Relaxed structures from a DFT study of these cases:
- the reaction Hf* + F* + HNMe2(g) → Hf(NMe2)* + HF(g) at a top Hf atom (originally bonded to 6 F) on HfF4(-111)
- the reaction Hf(NMe2)* + 3 F* → Hf vacancy + HfF3(NMe2)(g) at a top Hf atom (originally bonded to 6 F) on HfF4(-111)
- the reaction Hf* + 4 F* → Hf vacancy + HfF4(g) at a top Hf atom (originally bonded to 6 F) on HfF4(-111)
- the reaction Hf* + 4 F* + HNMe2(g) → Hf vacancy + HfF3(NMe2)(g) + HF(g) at a top Hf atom (originally bonded to 6 F) on HfF4(-111)
- the etch reaction HfF4(s) + HNMe2(g) → HfF3(NMe2)(g) + HF(g) of bulk HfF4 (C2/c)
- the reaction Hf* + F* + Ga(NMe2)3(g) → Hf(NMe2)* + GaF(NMe2)2(g) at a top Hf atom (originally bonded to 6 F) on HfF4(-111)
- the reaction Hf* + 4 F* + Ga(NMe2)3(g) → Hf vacancy + HfF3(NMe2)(g) + GaF(NMe2)2(g) at a top Hf atom (originally bonded to 6 F) on HfF4(-111)
- a top Hf atom (originally bonded to 6 F) carrying 1 NMe2 (the surface has 1 F fewer) on HfF4(-111)

They can include metastable forms and reference structures, such as a clean host or a free molecule. Learned potentials proposed many of the starting structures, and made any amorphous part.

A slab (C2F155H6Hf39N), relaxed in r2SCAN+rVV10 with the first 69 atoms held:
203
Lattice="12.5099 0 0 -5.5877 14.193 0 0 0 35" pbc="T T F"
F 2.806 2.562 6
F 9.289 7.303 6.003
F 3.25 12.025 6.001
F 7.399 2.317 6.46
F 1.357 7.042 6.458
F 7.832 11.774 6.458
F 9.179 4.508 6.99
F 3.135 9.234 7.002
F -2.896 13.965 7
Hf 2.873 1.562 7.592
Hf 9.352 6.297 7.591
Hf 3.318 11.026 7.593
F 4.962 1.694 7.654
F -1.068 6.424 7.657
F 5.406 11.157 7.656
F 10.967 2.08 7.878
F 4.935 6.812 7.878
F -1.099 11.543 7.879
F 0.926 1.595 8.066
F 7.404 6.326 8.066
F 1.37 11.058 8.068
Hf 6.797 2.468 8.224
Hf 0.766 7.2 8.225
Hf 7.242 11.93 8.226
F 5.95 4.295 8.403
F -0.084 9.026 8.404
F 6.392 13.757 8.407
F 2.838 3.26 8.813
F 9.318 7.992 8.816
F 3.283 12.723 8.813
F 7.476 0.687 8.967
F 1.449 5.42 8.967
F 7.925 10.15 8.967
F 8.323 3.148 9.326
F 2.291 7.88 9.329
F -3.742 12.61 9.329
F 3.163 0.768 9.55
Hf 11.789 1.54 9.489
F 9.638 5.498 9.549
Hf 5.758 6.271 9.489
Hf -0.275 11.001 9.49
F 3.607 10.232 9.551
F 9.937 0.584 9.859
F 3.909 5.311 9.859
F -2.126 10.045 9.86
F 5.786 2.323 10.029
F 0.604 3.093 10.028
F -0.245 7.053 10.029
F 7.082 7.824 10.027
F 6.231 11.78 10.029
F 1.05 12.554 10.03
F 10.603 3.17 10.136
F 4.571 7.9 10.135
F -1.461 12.632 10.136
F 0.861 0.434 10.394
F 7.336 5.162 10.395
F 1.303 9.893 10.395
Hf 2.266 4.192 10.596
Hf 8.743 8.924 10.597
Hf 2.71 13.655 10.597
F 3.833 2.986 11.087
Hf 9.09 4.203 11.057
F -2.197 7.72 11.088
Hf 3.058 8.934 11.057
F 4.281 12.452 11.087
Hf -2.975 13.665 11.057
F 6.87 0.623 11.476
F 0.838 5.354 11.476
F 7.316 10.086 11.477
F 11.543 1.484 11.617
F 5.513 6.221 11.618
F -0.523 10.948 11.619
F 4.4 0.501 11.702
F -1.632 5.231 11.697
F 4.845 9.964 11.699
F 7.499 3.022 11.783
F 1.465 7.755 11.784
F -4.57 12.489 11.784
Hf 5.533 2.192 12.04
Hf -0.5 6.922 12.04
Hf 5.977 11.654 12.042
F 9.229 0.399 12.242
F 3.198 5.132 12.238
F -2.837 9.861 12.241
F 1.703 3.049 12.298
F 8.181 7.774 12.293
F 2.149 12.504 12.293
F 2.079 0.62 12.648
F 9.872 3.009 12.582
F 8.554 5.346 12.648
F 3.838 7.742 12.583
F -2.196 12.471 12.584
F 2.524 10.076 12.652
F 5.467 4.086 12.848
F -0.568 8.814 12.854
F 5.909 13.546 12.86
F 3.925 2.25 13.426
F -2.108 6.972 13.42
F 4.368 11.708 13.425
Hf 10.635 1.261 13.454
Hf 4.603 5.995 13.453
Hf -1.433 10.72 13.454
F 0.118 1.549 13.843
F 6.301 1.587 13.82
F 0.27 6.319 13.82
F 6.595 6.278 13.846
F 0.562 11.003 13.846
F 6.747 11.044 13.817
Hf 2.056 2.114 14.173
Hf 8.533 6.842 14.172
Hf 2.499 11.574 14.175
F 8.717 1.539 14.317
F 2.685 6.266 14.315
F -3.347 10.999 14.321
F 1.405 4.043 14.518
F 7.899 8.775 14.509
F 1.849 13.506 14.503
F 10.745 2.782 14.934
F 4.709 7.51 14.935
F -1.315 12.243 14.933
F 2.694 0.237 14.984
F 9.167 4.965 14.987
F 3.133 9.702 14.997
F 10.742 0.121 15.178
F 4.718 4.84 15.165
F -1.33 9.57 15.169
Hf 7.22 1.143 15.64
Hf 1.185 5.877 15.641
Hf 7.657 10.603 15.645
F 3.466 2.506 15.741
F -2.566 7.237 15.728
F 3.909 11.967 15.74
F 5.336 0.174 15.775
F -0.706 4.909 15.773
F 5.789 9.623 15.765
F 1.032 2.089 16.008
F 7.512 6.831 16.011
F 1.472 11.563 16.008
F 6.022 2.728 16.109
F -0.022 7.455 16.112
F 6.462 12.196 16.095
F 2.67 4.748 16.448
F 3.09 14.186 16.449
F 8.621 2.574 16.545
Hf 10.105 3.961 16.512
F 2.571 7.317 16.541
Hf 4.074 8.692 16.52
F -3.379 9.469 16.469
F -3.446 12.05 16.534
Hf -1.955 13.424 16.504
Hf 4.385 3.827 17.116
Hf -1.66 8.539 17.122
Hf 4.821 13.278 17.125
F 6.107 4.941 17.345
F 0.06 9.67 17.336
F 12.144 0.2 17.358
F 11.396 2.606 17.432
F 5.343 7.329 17.435
F -0.683 12.065 17.438
F 2.1 0.237 17.456
F 8.577 4.959 17.454
F 2.521 9.688 17.472
F 6.879 0.9 17.647
F 0.846 5.605 17.638
F 7.328 10.396 17.647
F 4.366 0.183 18.129
Hf 0.782 1.808 18.056
F 2.6 2.71 18.083
F -1.661 4.913 18.137
Hf 7.266 6.547 18.062
F 9.122 7.411 18.075
F 4.809 9.677 18.095
Hf 1.223 11.26 18.056
F 3.043 12.165 18.091
F 9.959 0.265 18.547
F 5.178 2.583 18.631
F 3.94 4.964 18.57
F -0.827 7.316 18.633
F -2.09 9.68 18.585
F 5.617 12.071 18.631
H -3.937 12.328 18.993
F 0.409 3.579 19.221
F 6.933 8.305 19.159
F 0.856 13.05 19.207
Hf 5.887 0.826 19.471
Hf -0.136 5.556 19.475
Hf 6.361 10.31 19.501
F 0.756 0.938 19.722
F 7.233 5.651 19.708
F 1.135 10.404 19.723
H -2.671 11.624 20.022
C -3.682 12.049 20.017
F 7.348 1.533 20.414
F 1.354 6.259 20.374
N 7.863 11.089 20.534
H -3.687 12.963 20.621
F 4.621 0.564 20.845
F -1.376 5.359 20.877
F 5.166 9.855 20.89
C 8.127 10.757 21.93
H -3.397 10.29 22.03
H 7.376 10.063 22.312
H -4.401 11.658 22.551

A slab (C2F155H6Hf39N), relaxed in r2SCAN+rVV10 with the first 69 atoms held:
203
Lattice="12.5099 0 0 -5.5877 14.193 0 0 0 35" pbc="T T F"
F 2.806 2.562 6
F 9.289 7.303 6.003
F 3.25 12.025 6.001
F 7.399 2.317 6.46
F 1.357 7.042 6.458
F 7.832 11.774 6.458
F 9.179 4.508 6.99
F 3.135 9.234 7.002
F -2.896 13.965 7
Hf 2.873 1.562 7.592
Hf 9.352 6.297 7.591
Hf 3.318 11.026 7.593
F 4.962 1.694 7.654
F -1.068 6.424 7.657
F 5.406 11.157 7.656
F 10.967 2.08 7.878
F 4.935 6.812 7.878
F -1.099 11.543 7.879
F 0.926 1.595 8.066
F 7.404 6.326 8.066
F 1.37 11.058 8.068
Hf 6.797 2.468 8.224
Hf 0.766 7.2 8.225
Hf 7.242 11.93 8.226
F 5.95 4.295 8.403
F -0.084 9.026 8.404
F 6.392 13.757 8.407
F 2.838 3.26 8.813
F 9.318 7.992 8.816
F 3.283 12.723 8.813
F 7.476 0.687 8.967
F 1.449 5.42 8.967
F 7.925 10.15 8.967
F 8.323 3.148 9.326
F 2.291 7.88 9.329
F -3.742 12.61 9.329
F 3.163 0.768 9.55
Hf 11.789 1.54 9.489
F 9.638 5.498 9.549
Hf 5.758 6.271 9.489
Hf -0.275 11.001 9.49
F 3.607 10.232 9.551
F 9.937 0.584 9.859
F 3.909 5.311 9.859
F -2.126 10.045 9.86
F 5.786 2.323 10.029
F 0.604 3.093 10.028
F -0.245 7.053 10.029
F 7.082 7.824 10.027
F 6.231 11.78 10.029
F 1.05 12.554 10.03
F 10.603 3.17 10.136
F 4.571 7.9 10.135
F -1.461 12.632 10.136
F 0.861 0.434 10.394
F 7.336 5.162 10.395
F 1.303 9.893 10.395
Hf 2.266 4.192 10.596
Hf 8.743 8.924 10.597
Hf 2.71 13.655 10.597
F 3.833 2.986 11.087
Hf 9.09 4.203 11.057
F -2.197 7.72 11.088
Hf 3.058 8.934 11.057
F 4.281 12.452 11.087
Hf -2.975 13.665 11.057
F 6.87 0.623 11.476
F 0.838 5.354 11.476
F 7.316 10.086 11.477
F 11.543 1.485 11.617
F 5.513 6.219 11.617
F -0.524 10.947 11.617
F 4.4 0.501 11.701
F -1.633 5.232 11.697
F 4.844 9.963 11.7
F 7.499 3.022 11.784
F 1.465 7.755 11.785
F -4.568 12.488 11.783
Hf 5.532 2.191 12.04
Hf -0.5 6.923 12.039
Hf 5.978 11.654 12.042
F 9.228 0.401 12.241
F 3.197 5.13 12.238
F -2.837 9.861 12.241
F 1.704 3.047 12.297
F 8.182 7.777 12.298
F 2.151 12.508 12.295
F 9.873 3.012 12.584
F 3.838 7.74 12.582
F 2.522 10.081 12.647
F -2.195 12.472 12.584
F 2.078 0.617 12.651
F 8.555 5.345 12.65
F 5.466 4.085 12.85
F -0.568 8.815 12.854
F 5.91 13.548 12.854
F 3.924 2.248 13.425
F -2.108 6.973 13.421
F 4.37 11.708 13.427
Hf 10.634 1.261 13.454
Hf 4.603 5.992 13.451
Hf -1.432 10.722 13.456
F 0.117 1.551 13.844
F 6.299 1.585 13.82
F 0.269 6.317 13.819
F 6.595 6.279 13.843
F 0.561 11.016 13.84
F 6.753 11.049 13.814
Hf 2.055 2.113 14.174
Hf 8.534 6.841 14.174
Hf 2.5 11.575 14.174
F 8.715 1.541 14.317
F 2.686 6.267 14.314
F -3.343 10.994 14.325
F 1.406 4.044 14.514
F 7.882 8.769 14.523
F 1.846 13.505 14.508
F 10.745 2.779 14.94
F 4.71 7.508 14.93
F -1.321 12.245 14.937
F 2.69 0.237 14.992
F 9.173 4.965 14.993
F 3.115 9.695 14.989
F 10.743 0.116 15.169
F 4.719 4.843 15.168
F -1.302 9.577 15.172
Hf 7.218 1.141 15.642
Hf 1.185 5.876 15.638
Hf 7.654 10.603 15.648
F 3.467 2.508 15.739
F -2.567 7.242 15.729
F 5.753 9.646 15.742
F 3.906 11.962 15.744
F 5.331 0.174 15.78
F -0.703 4.908 15.778
F 1.034 2.094 16.009
F 7.513 6.814 16.009
F 1.47 11.557 16.009
F 6.019 2.727 16.111
F -0.017 7.456 16.111
F 6.468 12.199 16.095
F 8.684 -0.001 16.445
F 2.667 4.746 16.446
F -3.353 9.483 16.449
F 8.619 2.578 16.547
Hf 10.109 3.958 16.517
F 2.576 7.318 16.539
Hf 4.074 8.694 16.503
Hf -1.963 13.419 16.512
F -3.454 12.049 16.55
Hf 4.382 3.825 17.117
Hf -1.656 8.548 17.122
Hf 4.825 13.279 17.125
F 6.111 4.934 17.348
F 12.143 0.207 17.351
F 11.399 2.61 17.442
F 5.35 7.33 17.425
F 0.076 9.661 17.361
F -0.68 12.062 17.437
F 2.1 0.241 17.465
F 8.583 4.959 17.464
F 2.542 9.701 17.469
F 6.88 0.894 17.646
F 0.851 5.615 17.637
F 7.303 10.315 17.617
F 4.368 0.181 18.135
Hf 0.787 1.805 18.061
F 2.609 2.713 18.084
F -1.656 4.914 18.145
Hf 7.267 6.539 18.058
F 9.107 7.423 18.072
F 4.819 9.646 18.113
Hf 1.223 11.269 18.056
F 3.031 12.181 18.088
F 9.963 0.265 18.548
F 5.182 2.588 18.633
F 3.942 4.982 18.562
F -0.836 7.315 18.634
F -2.091 9.69 18.579
F 5.593 12.049 18.606
F 0.423 3.589 19.222
F 6.915 8.29 19.182
F 0.845 13.047 19.217
Hf 5.886 0.828 19.473
Hf -0.128 5.562 19.472
Hf 6.311 10.272 19.505
F 0.746 0.944 19.726
F 7.224 5.65 19.711
F 1.2 10.413 19.732
H 4.041 8.242 20.076
F 7.37 1.523 20.391
F 1.364 6.303 20.351
F 7.702 11.159 20.417
F 4.647 0.607 20.874
F -1.345 5.363 20.895
C 4.018 8.833 20.994
N 5.042 9.869 20.98
H 3.016 9.264 21.094
H 4.182 8.145 21.831
C 5.063 10.617 22.235
H 5.858 11.364 22.232
H 4.109 11.133 22.391
H 5.23 9.943 23.082

A slab (C2F155H6Hf39N), relaxed in r2SCAN+rVV10 with the first 69 atoms held:
203
Lattice="12.5099 0 0 -5.5877 14.193 0 0 0 35" pbc="T T F"
F 2.806 2.562 6
F 9.289 7.303 6.003
F 3.25 12.025 6.001
F 7.399 2.317 6.46
F 1.357 7.042 6.458
F 7.832 11.774 6.458
F 9.179 4.508 6.99
F 3.135 9.234 7.002
F -2.896 13.965 7
Hf 2.873 1.562 7.592
Hf 9.352 6.297 7.591
Hf 3.318 11.026 7.593
F 4.962 1.694 7.654
F -1.068 6.424 7.657
F 5.406 11.157 7.656
F 10.967 2.08 7.878
F 4.935 6.812 7.878
F -1.099 11.543 7.879
F 0.926 1.595 8.066
F 7.404 6.326 8.066
F 1.37 11.058 8.068
Hf 6.797 2.468 8.224
Hf 0.766 7.2 8.225
Hf 7.242 11.93 8.226
F 5.95 4.295 8.403
F -0.084 9.026 8.404
F 6.392 13.757 8.407
F 2.838 3.26 8.813
F 9.318 7.992 8.816
F 3.283 12.723 8.813
F 7.476 0.687 8.967
F 1.449 5.42 8.967
F 7.925 10.15 8.967
F 8.323 3.148 9.326
F 2.291 7.88 9.329
F -3.742 12.61 9.329
F 3.163 0.768 9.55
Hf 11.789 1.54 9.489
F 9.638 5.498 9.549
Hf 5.758 6.271 9.489
Hf -0.275 11.001 9.49
F 3.607 10.232 9.551
F 9.937 0.584 9.859
F 3.909 5.311 9.859
F -2.126 10.045 9.86
F 5.786 2.323 10.029
F 0.604 3.093 10.028
F -0.245 7.053 10.029
F 7.082 7.824 10.027
F 6.231 11.78 10.029
F 1.05 12.554 10.03
F 10.603 3.17 10.136
F 4.571 7.9 10.135
F -1.461 12.632 10.136
F 0.861 0.434 10.394
F 7.336 5.162 10.395
F 1.303 9.893 10.395
Hf 2.266 4.192 10.596
Hf 8.743 8.924 10.597
Hf 2.71 13.655 10.597
F 3.833 2.986 11.087
Hf 9.09 4.203 11.057
F -2.197 7.72 11.088
Hf 3.058 8.934 11.057
F 4.281 12.452 11.087
Hf -2.975 13.665 11.057
F 6.87 0.623 11.476
F 0.838 5.354 11.476
F 7.316 10.086 11.477
F 11.543 1.484 11.618
F 5.513 6.222 11.618
F -0.523 10.948 11.619
F 4.4 0.501 11.702
F -1.632 5.231 11.697
F 4.844 9.964 11.7
F 7.499 3.022 11.783
F 1.464 7.755 11.785
F -4.569 12.489 11.784
Hf 5.533 2.192 12.04
Hf -0.501 6.922 12.04
Hf 5.977 11.654 12.042
F 9.229 0.399 12.242
F 3.198 5.132 12.238
F -2.838 9.861 12.242
F 1.703 3.048 12.297
F 8.181 7.772 12.291
F 2.149 12.503 12.292
F 2.078 0.62 12.648
F 9.873 3.009 12.583
F 8.555 5.344 12.649
F 3.838 7.742 12.582
F -2.196 12.471 12.584
F 2.523 10.076 12.652
F 5.467 4.086 12.847
F -0.569 8.814 12.855
F 5.909 13.546 12.86
F 3.925 2.25 13.426
F -2.108 6.972 13.42
F 4.368 11.708 13.425
Hf 10.635 1.261 13.455
Hf 4.603 5.995 13.452
Hf -1.433 10.721 13.454
F 0.118 1.549 13.844
F 6.301 1.587 13.82
F 0.27 6.317 13.819
F 6.596 6.276 13.847
F 0.561 11.002 13.847
F 6.747 11.043 13.817
Hf 2.056 2.114 14.173
Hf 8.533 6.843 14.172
Hf 2.499 11.574 14.175
F 8.717 1.54 14.316
F 2.686 6.266 14.314
F -3.348 11.002 14.322
F 1.405 4.043 14.516
F 7.902 8.775 14.506
F 1.849 13.506 14.502
F 10.745 2.782 14.935
F 4.711 7.51 14.933
F -1.315 12.243 14.933
F 2.693 0.237 14.985
F 9.167 4.965 14.99
F 3.137 9.703 14.996
F 10.742 0.121 15.178
F 4.717 4.84 15.164
F -1.337 9.57 15.169
Hf 7.22 1.143 15.64
Hf 1.186 5.877 15.64
Hf 7.657 10.604 15.646
F 3.466 2.504 15.741
F -2.565 7.236 15.727
F 3.909 11.968 15.74
F 5.337 0.174 15.774
F -0.704 4.909 15.773
F 5.797 9.619 15.768
F 1.033 2.091 16.009
F 7.513 6.832 16.012
F 1.473 11.563 16.008
F 6.022 2.727 16.109
F -0.02 7.456 16.108
F 6.464 12.197 16.094
F 2.668 4.745 16.446
F 3.088 14.185 16.448
F 8.623 2.573 16.545
Hf 10.106 3.961 16.514
F 2.573 7.316 16.54
Hf 4.075 8.691 16.519
F -3.385 9.465 16.471
F -3.443 12.049 16.536
Hf -1.955 13.425 16.504
Hf 4.385 3.826 17.116
Hf -1.661 8.539 17.119
Hf 4.821 13.28 17.125
F 6.108 4.941 17.342
F 0.058 9.673 17.329
F 12.144 0.203 17.358
F 11.396 2.608 17.435
F 5.342 7.327 17.435
F -0.683 12.067 17.439
F 2.099 0.236 17.458
F 8.577 4.957 17.458
F 2.521 9.687 17.469
F 6.879 0.899 17.648
F 0.848 5.609 17.637
F 7.333 10.407 17.656
F 4.367 0.186 18.127
Hf 0.782 1.809 18.058
F 2.601 2.71 18.084
F -1.658 4.917 18.137
Hf 7.265 6.546 18.063
F 9.123 7.407 18.076
F 4.811 9.679 18.089
Hf 1.223 11.259 18.055
F 3.041 12.165 18.091
F 9.957 0.268 18.545
F 5.179 2.584 18.633
F 3.94 4.969 18.565
F -0.821 7.321 18.629
F -2.091 9.678 18.583
F 5.614 12.075 18.628
H -3.805 12.179 19.006
F 0.409 3.583 19.223
F 6.933 8.306 19.157
F 0.853 13.047 19.211
Hf 5.887 0.826 19.471
Hf -0.132 5.563 19.473
Hf 6.357 10.312 19.501
F 0.758 0.937 19.723
F 7.225 5.647 19.709
F 1.134 10.39 19.717
C -3.654 11.995 20.071
H -2.659 11.558 20.207
F 7.349 1.525 20.419
F 1.365 6.256 20.371
N 7.826 11.096 20.578
H -3.694 12.958 20.59
F 4.618 0.561 20.843
F -1.375 5.391 20.877
F 5.125 9.884 20.865
C 7.976 10.867 22.012
H -3.566 10.402 22.225
H 7.189 10.209 22.384
H -4.587 11.814 22.561

A slab (C2F155H6Hf39N), relaxed in r2SCAN+rVV10 with the first 69 atoms held:
203
Lattice="12.5099 0 0 -5.5877 14.193 0 0 0 35" pbc="T T F"
F 2.806 2.562 6
F 9.289 7.303 6.003
F 3.25 12.025 6.001
F 7.399 2.317 6.46
F 1.357 7.042 6.458
F 7.832 11.774 6.458
F 9.179 4.508 6.99
F 3.135 9.234 7.002
F -2.896 13.965 7
Hf 2.873 1.562 7.592
Hf 9.352 6.297 7.591
Hf 3.318 11.026 7.593
F 4.962 1.694 7.654
F -1.068 6.424 7.657
F 5.406 11.157 7.656
F 10.967 2.08 7.878
F 4.935 6.812 7.878
F -1.099 11.543 7.879
F 0.926 1.595 8.066
F 7.404 6.326 8.066
F 1.37 11.058 8.068
Hf 6.797 2.468 8.224
Hf 0.766 7.2 8.225
Hf 7.242 11.93 8.226
F 5.95 4.295 8.403
F -0.084 9.026 8.404
F 6.392 13.757 8.407
F 2.838 3.26 8.813
F 9.318 7.992 8.816
F 3.283 12.723 8.813
F 7.476 0.687 8.967
F 1.449 5.42 8.967
F 7.925 10.15 8.967
F 8.323 3.148 9.326
F 2.291 7.88 9.329
F -3.742 12.61 9.329
F 3.163 0.768 9.55
Hf 11.789 1.54 9.489
F 9.638 5.498 9.549
Hf 5.758 6.271 9.489
Hf -0.275 11.001 9.49
F 3.607 10.232 9.551
F 9.937 0.584 9.859
F 3.909 5.311 9.859
F -2.126 10.045 9.86
F 5.786 2.323 10.029
F 0.604 3.093 10.028
F -0.245 7.053 10.029
F 7.082 7.824 10.027
F 6.231 11.78 10.029
F 1.05 12.554 10.03
F 10.603 3.17 10.136
F 4.571 7.9 10.135
F -1.461 12.632 10.136
F 0.861 0.434 10.394
F 7.336 5.162 10.395
F 1.303 9.893 10.395
Hf 2.266 4.192 10.596
Hf 8.743 8.924 10.597
Hf 2.71 13.655 10.597
F 3.833 2.986 11.087
Hf 9.09 4.203 11.057
F -2.197 7.72 11.088
Hf 3.058 8.934 11.057
F 4.281 12.452 11.087
Hf -2.975 13.665 11.057
F 6.87 0.623 11.476
F 0.838 5.354 11.476
F 7.316 10.086 11.477
F 11.547 1.49 11.616
F 5.514 6.223 11.618
F -0.521 10.957 11.614
F 4.401 0.503 11.699
F -1.635 5.235 11.704
F 4.845 9.963 11.7
F 7.501 3.022 11.784
F 1.471 7.75 11.784
F -4.564 12.485 11.783
Hf 5.533 2.192 12.04
Hf -0.499 6.923 12.041
Hf 5.978 11.651 12.041
F 9.23 0.403 12.237
F 3.198 5.133 12.24
F -2.834 9.869 12.235
F 1.704 3.048 12.299
F 8.184 7.797 12.321
F 2.154 12.511 12.296
F 2.082 0.618 12.65
F 9.873 3.013 12.583
F 8.551 5.36 12.638
F 3.84 7.745 12.582
F 2.522 10.084 12.644
F -2.191 12.48 12.589
F 5.469 4.087 12.846
F -0.558 8.822 12.829
F 5.913 13.546 12.845
Hf 10.637 1.261 13.447
F 3.927 2.249 13.427
F -2.106 6.993 13.433
Hf -1.429 10.725 13.448
F 4.373 11.707 13.43
Hf 4.604 5.997 13.452
F 0.123 1.54 13.842
F 6.303 1.585 13.819
F 0.27 6.315 13.821
F 6.596 6.282 13.848
F 0.561 11.03 13.835
F 6.758 11.036 13.812
Hf 2.058 2.111 14.175
Hf 8.536 6.832 14.188
Hf 2.5 11.574 14.175
F 8.722 1.538 14.314
F 2.686 6.277 14.316
F -3.345 10.993 14.318
F 1.42 4.046 14.519
F 1.858 13.51 14.51
F 7.875 8.767 14.568
F 10.759 2.769 14.928
F 9.217 4.963 14.948
F 4.706 7.519 14.931
F 2.692 0.234 14.994
F 3.091 9.691 14.987
F -1.331 12.23 14.951
F -1.279 9.556 15.137
F 10.751 0.1 15.156
F 4.712 4.838 15.158
Hf 7.22 1.14 15.639
Hf 1.193 5.877 15.64
Hf 7.662 10.594 15.642
F 3.466 2.507 15.742
F 5.7 9.699 15.738
F 3.905 11.958 15.745
F 5.331 0.166 15.777
F -0.688 4.906 15.782
F -2.568 7.247 15.756
F 1.036 2.095 16.007
F 7.517 6.805 16.018
F 1.463 11.574 16.009
F 6.017 2.722 16.108
F -0.005 7.46 16.107
F 6.494 12.183 16.093
F 8.701 0.016 16.449
F -3.282 9.557 16.447
F 8.62 2.578 16.535
Hf 10.119 3.952 16.503
F 2.677 4.757 16.458
F 2.585 7.324 16.549
Hf 4.073 8.708 16.508
Hf -1.965 13.417 16.518
F -3.476 12.055 16.562
Hf 4.385 3.82 17.117
Hf -1.631 8.562 17.109
Hf 4.837 13.283 17.103
F 12.157 0.2 17.326
F 6.096 4.936 17.332
F 0.084 9.676 17.327
F 11.402 2.593 17.434
F 8.623 4.983 17.376
F 5.385 7.357 17.393
F 2.106 0.246 17.469
F 2.55 9.728 17.453
F -0.69 12.061 17.45
F 6.88 0.881 17.641
F 0.852 5.618 17.641
F 7.265 10.104 17.589
F 4.373 0.183 18.136
Hf 0.786 1.803 18.06
F 2.602 2.717 18.087
Hf 7.255 6.533 18.084
F 9.031 7.499 18.082
Hf 1.225 11.284 18.061
F 3.025 12.196 18.089
F -1.653 4.877 18.157
F 4.784 9.572 18.212
F 5.613 11.975 18.498
F 10.001 0.225 18.566
F 5.189 2.585 18.625
F 3.955 4.96 18.585
F -0.861 7.289 18.607
F -2.052 9.647 18.617
F 0.412 3.579 19.235
F 0.838 13.045 19.237
Hf 5.894 0.833 19.474
Hf -0.138 5.551 19.471
Hf 6.35 10.249 19.477
F 7.426 5.405 19.594
F 0.733 0.929 19.717
H 4.69 7.403 19.699
N 6.733 8.072 19.693
F 1.185 10.38 19.705
F 7.931 11.095 20.063
F 1.365 6.271 20.346
H 8.738 8.559 20.262
F 7.383 1.536 20.377
C 5.536 7.479 20.381
H 5.774 6.479 20.75
C 7.838 8.134 20.705
F 4.642 0.671 20.871
F -1.378 5.439 20.887
F 5.22 10.446 20.979
H 8.06 7.134 21.086
H 5.233 8.09 21.234
H 7.54 8.747 21.567
